Computed values

akimotoite (MgSiO3), W at the Si position (W_Si), 1 in 8; DFT (r2SCAN); unit-cell parameter a: 4.808 Å; c: 13.60 Å; average distance from the dopant site to its 6 nearest neighbors: 2.007 Å; relative change in volume per atom: 3.554 %
Hf2Zn2Ga (Cmmm); DFT-PBEsol; DOS within ~0.2 eV of EF: 0.455 states/eV per atom; G_Hill: 71.70 GPa; E_VRH: 180.5 GPa; Poisson's ratio (Hill): 0.259; longitudinal sound velocity vl (polycrystalline): 4.458 km s⁻¹; polycrystalline transverse sound velocity: 2.543 km s⁻¹